DFT results

1. YCu2As2 (P-3m1, No. 164): GGA-PBEsol lowest optical phonon frequency at Γ (imaginary shown as negative) 66.93 cm-1
2. BeCdSn2Sb3As (Cm, No. 8): r²SCAN density of electronic states g(E) within roughly 0.4 eV on either side of the Fermi level 0.084 states/eV per atom, maximum zone-centre phonon frequency ω_max of the modelled cell 473.8 cm-1, excess enthalpy over a mechanical mixture of I-42m BeCdSn2As4 and I-42m BeCdSn2Sb4 10.95 meV atom⁻¹
3. ordered YSc0.5In0.5N2 (Pmmm, No. 47): WC orientationally averaged effective hole mass (harmonic average) 0.339 mₑ
4. Fe3GaGe2 (Cmmm, No. 65): SevenNet-l3i5 (machine-learned potential) average volume per atom 15 Å3/atom